the reaction TiBr4* → TiBr3* + Br* on Al-terminated Al3Ti(110) precovered with 17.1 H per nm², 1.4 nm² cell / r2SCAN+rVV10//rev-vdW-DF2 (remark: the same calculation in rev-vdW-DF2 missed its lab check on clean surfaces' barriers; the layer rearranges into a higher form than its reference, and a lower one may exist; the search may have missed a lower arrangement of the layer; any barrier to entering the layer is left out) / apparent activation energy relative to the gas-phase reactant -0.85 eV
pristine monoclinic HfO2(001), surface Hf atom (bonded to 6 O, and to N of the adsorbate; 1.1 Å below the adsorbate-free surface's top heavy atom) beside reacted SiMe3(NHSiMe3) (split into C3H10NSi (on Hf) and C3H9Si (on O)), surface concentration Γ = 0.95 nm⁻² / r2SCAN+rVV10 (remark: the surface is metastable, as it has a lower form; other products may be lower) / shortest Hf-O bond distance 2.02 Å / longest Hf–O bond length 2.62 Å / distance from surface Hf to the bonded N atom of the adsorbate 2.34 Å
hydroxylated α-cristobalite SiO2(101) (single silanols, 4.9 OH/nm²), reaction O-SiHMe2* + H2O → O-SiMe2(OH)* + H2 (co-reactant's ligand exchange; following O-H* + SiH2Me2 → O-SiHMe2* + H2; the grafted Si is bonded to one O of the surface), 1.63 nm² supercell / HSE06-D3(BJ)//r2SCAN+rVV10 with a ωB97M-V cluster correction (remark: not checked against measurements) / E_ads before reaction (negative = bound) -0.64 eV / reaction energy from separated reactants to separated products -1.37 eV / reaction energy ΔEr before product desorption, referenced to the separated reactants -1.45 eV / desorption energy of the gaseous byproduct 0.08 eV
aqueous conversion of [Zr(C7H3NO4)(OH)2(H2O)2] (pentagonal bipyramidal, singlet, ligand bound by 2 carboxyl O and 1 ring N) to [Zr(C7H3NO4)(OH)2(H2O)3] (dodecahedral, singlet, ligand bound by 2 carboxyl O and 1 ring N), balanced by liquid water; ligand, in any protonation state: dipicolinate / PBE0-D3(BJ)/SMD//B3LYP-D4 with no outer waters (remark: not checked against measurements) / standard free energy change ΔG° at 25 °C 26.6 kJ/mol